Calculations on the (010) facet of YGe2NbO6 (space group Amm2) (6.2 Å film) with r²SCAN yield an E_vac − E_VBM of 6.50 eV.

With HSE06, we obtain for the (110) facet of In2K3Br5 (space group I4/mmm) (6.5 Å film) an E_vac − E_VBM of 5.26 eV.

Calculations on the (100) facet of GaIn5Sb6 (space group C2) (13.7 Å film) with HISS+SOC yield an E_vac − E_VBM of 4.89 eV.

Calculations on the (100) facet of Zn2BeTe3 (space group Imm2) (6.3 Å film) with PBEsol yield an E_vac − E_VBM of 5.28 eV.